How well do first-principles methods describe Er (P63/mmc)?

### C44
| source | value | notes |
|---|---|---|
| expt. | 27.4 GPa | single crystal |
| expt. | 27.53 GPa | hcp, 300 K |
| expt. | 28.1 GPa | hcp, single crystal, 298 K |
| expt. | 26.45 GPa | hcp, 300 K, adiabatic |
| AM05 | 30.1 GPa | calculated |
| revPBE+D3 | 30.7 GPa | calculated |
| rVV10 | 28.6 GPa | calculated |
| GGA-PBEsol | 30 GPa | calculated |
| optB88-vdW | 28.7 GPa | calculated |
| BLYP | 26.4 GPa | calculated |
| revTPSS | 30.7 GPa | calculated |
| DFT-LDA | 28.7 GPa | calculated |
| r2SCAN+D3 | 31.9 GPa | calculated |
| GGA-PBE | 28.8 GPa | calculated |
| r²SCAN | 31.3 GPa | calculated |
| r2SCAN+rVV10 | 31.9 GPa | calculated |
| rev-vdW-DF2 | 29.3 GPa | calculated |
| LAK | 31.6 GPa | calculated |

### C33
| source | value | notes |
|---|---|---|
| expt. | 84.45 GPa | hcp, 300 K |
| DFT-LDA | 99.8 GPa | calculated |
| r2SCAN+D3 | 91.9 GPa | calculated |
| rev-vdW-DF2 | 94.5 GPa | calculated |
| PBE+D3 | 94.3 GPa | calculated |
| GGA-PBE | 88.8 GPa | calculated |
| optB88-vdW | 93.6 GPa | calculated |
| GGA-PBEsol | 95.1 GPa | calculated |
| rVV10 | 93.3 GPa | calculated |
| vdW-DF2 | 86.7 GPa | calculated |
| BLYP | 83.1 GPa | calculated |
| LAK | 104 GPa | calculated |
| BEEF-vdW | 92.6 GPa | calculated |
| revTPSS | 95.4 GPa | calculated |
| r²SCAN | 88 GPa | calculated |

### Density
| source | value | notes |
|---|---|---|
| expt. | 9000 kg/m³, or 9 g/cm³ | 293 K |
| expt. | 9.045 g/cm³ | given as specific gravity |
| r²SCAN | 8.92 g/cm³ | calculated |
| GGA-PBEsol | 9.061 g/cm³ | calculated |